We ran r2SCAN meta-GGA on the Ir3Se2Te4(100) surface [C2/m] (slab thickness = 9.7 Å) and found that its surface energy is 0.84 J/m2.
We ran DFT-LDA on MnZr6S2 [P31m] and found that its density of states within about 0.4 eV of the Fermi level is 0.837 states/eV per atom, its spin polarisation near the Fermi level is -1.47 % and its largest spin moment on one atom is 0.606 μB.
We ran HSE06 hybrid DFT on the Ir3W(100) surface [Pmmn] (slab thickness = 8.7 Å) and found that its computed band gap is 0.00 eV.
When the Cu2MgBa(11-20) surface [R-3m] (slab thickness = 6.8 Å) is calculated with HSE06 hybrid DFT (remark: doubtful: it includes the strain energy of another functional's geometry), the surface energy is 0.65 J/m2.
When ZnLi3Ir2Mg2 [C222] is calculated with DFT (PBEsol), the volume is 14.1 Å³/atom.
We ran r2SCAN meta-GGA on AlCuPdRh [F-43m] and found that its lattice constant a is 5.956 Å.
We ran PBEsol+SOC on a Ni dopant on a Li site (Ni_Li) in layered NbLiO2 (1 in every 8 substituted) and found that its net spin moment of the cell is 0.995 μB, its largest spin moment on one atom is 0.955 μB and its largest orbital moment on one atom, in size is 0.124 μB.
When AlZnNb4C2 [P-6m2] is calculated with DFT (PBEsol), the density of states within about 0.4 eV of the Fermi level is 0.434 states/eV per atom.
When a Bi dopant on a Cd site (Bi_Cd) (site 1 of 2) in Cd3MgTe4 [Amm2] (16.7% Bi-doped) is calculated with r²SCAN+D4, the net spin moment of the cell is 0.938 μB and the largest spin moment on one atom is 0.356 μB.
We ran HSE06 hybrid DFT on a Si dopant on a N site (Si_N) (site 4 of 5) in GaSc3N4 [Pmmm] (12.5% Si-doped) (remark: doubtful) and found that its net spin moment of the cell is 0.200 μB and its largest spin moment on one atom is 0.040 μB.
When Ga2Cr2SeS5 [Cm] is calculated with vdW-DF2, the hole mass (harmonic mean over directions) is 2.595 m_e, the largest spin moment on one atom is 2.919 μB and the energy of mixing from CrGaSe3 and CrGaS3 in the Cmc21 structure is 5.492 meV/atom.
We ran mBEEF on the WSrO4(010) surface [Cmc2_1] (slab thickness = 14.5 Å) and found that its computed band gap is 2.75 eV.
When a Pb dopant on a Si site (Pb_Si) (next to 4 Mn and 1 Si) in FeMnSi4 [P4/mmm] (1 in every 36 substituted) is calculated with MS0, the density of states within about 0.4 eV of the Fermi level is 0.218 states/eV per atom, the spin polarisation near the Fermi level is 18.91 % and the largest spin moment on one atom is 1.088 μB.
When FeScC2 [P4/nmm] is calculated with PBEsol+DMFT, the largest lasting moment of a d shell in the paramagnet is 0.893 μB, the largest instantaneous moment of a d shell is 1.940 μB and the mass enhancement of the quasiparticles is 2.106.
We ran PBEsol+DMFT on L12 CrPt3 [Pm-3m] and found that its largest lasting moment of a d shell in the paramagnet is 3.506 μB and its largest instantaneous moment of a d shell is 3.755 μB.
We ran r²SCAN+D4 on an Ag dopant on a Cd site (Ag_Cd) in Cd2KCsSb2 [P-3m1] (1 in every 8 substituted) (remark: doubtful: the moment doesn't fit the electron count, so bands are partly filled on this k-mesh) and found that its net spin moment of the cell is 0.555 μB and its largest spin moment on one atom is 0.045 μB.
When GeSe2 [P41212] is calculated with r2SCAN meta-GGA, the volume is 27.9 Å³/atom.
We ran WC on Sr2FeRuO6 [Fm-3m] and found that its density of states within about 0.4 eV of the Fermi level is 0.475 states/eV per atom, its spin polarisation near the Fermi level is 36.28 %, its largest spin moment on one atom is 3.284 μB and its energy of mixing from SrFeO3 and SrRuO3 in the Pm-3m structure is -4.031 meV/atom.
When the FeNaCs2H6(11-20) surface [P-3m1] (slab thickness = 6.2 Å) is calculated with DFT (PBEsol), the magnetic moment is 0.10 μB/atom.
We ran r2SCAN meta-GGA on a neutral Al vacancy (V_Al) (site 4 of 4) in Al8Zr3Y [R3m] (supercell of 36 atoms) and found that its mean outward shift of the defect site's first shell of neighbours is -0.142 Å and its largest shift of a host atom is 0.205 Å.
We ran rev-vdW-DF2 on Pb substituting for Li (site 2 of 5) in Li4TeO5 [P-1] (1 in 16) (remark: doubtful: it includes the strain energy of another functional's geometry) and found that its substitution energy is 4.03 eV.
We ran HISS on TaNb3Al12 [P2/m] and found that its density of states within about 0.4 eV of the Fermi level is 0.119 states/eV per atom.
When the (100) surface of Ag2H2F5 [Immm] (5.3 Å film) is calculated with r2SCAN meta-GGA, the distance between the film's outermost nuclei is 3.898 Å and the shortest distance between two atoms is 1.022 Å.
When BiSnAuNi [P3m1] is calculated with HSE06 hybrid DFT, the computed band gap is 0.00 eV.
We ran BEEF-vdW on neutral Zr on the Zn site (Zr_Zn) (8-fold site) in Zn3ZrY2 [P-3m1] (supercell of 36 atoms) and found that its density of states within about 0.4 eV of the Fermi level is 0.932 states/eV per atom.
When Cu2NiPd [R-3m] is calculated with SevenNet-l3i5 (machine-learned potential), the formation energy is -0.01 eV/atom.
When Ca4MgTe4S [Immm] is calculated with SevenNet-0 (machine-learned potential), the bulk modulus is 41 GPa.
We ran PET-MAD-S 1.6 (machine-learned potential) on a neutral Pd vacancy (V_Pd) in PdRhBa6 [C2/m] (supercell size: 32 atoms, reference: pure elements) and found that its formation energy is 1.18 eV.
When the Ga2BN2P(100) surface [Imm2] (slab thickness = 8.0 Å) is calculated with DFT (PBEsol), the ionization potential is 5.37 eV.
When the CeLi3Sb2(10-10) surface [P-3m1] (slab thickness = 7.9 Å) is calculated with HSE06 hybrid DFT, the magnetic moment is 0.17 μB/atom.
We ran DFT (PBEsol) on a Ca dopant on a Mg site (Ca_Mg) (site 2 of 3) in Y2Mg9Sr [C2/m] (1 in every 27 substituted) and found that its density of states within about 0.4 eV of the Fermi level is 0.860 states/eV per atom.
We ran r2SCAN meta-GGA on a neutral Mo vacancy (V_Mo) (site 1 of 4) in Mo7Ti [P2/m] (molybdenum-rich, 32 atoms/cell) and found that its formation energy is 3.73 eV.